First-principles data

| Compound | Space group | Theory | E_ads of NH (RPBE) [eV] | E_ads of NH2 (RPBE) [eV] | E_ads(NH) − E_ads(NH2) (RPBE) [eV] |
|---|---|---|---|---|---|
| tetragonal B2Ta3(201) | P4/mbm | RPBE | -1.33 | -1.27 | -0.06 |
| orthorhombic AgLa2Si3(111) | Fmmm | RPBE | -0.61 | -0.40 | -0.21 |